BH3 adsorbed on the bare (110) facet of Mo, molecular adsorption, coverage 0.89 nm⁻²
functional: vdW-DF2
shortest bond from adsorbate B to surface Mo: 2.36 Å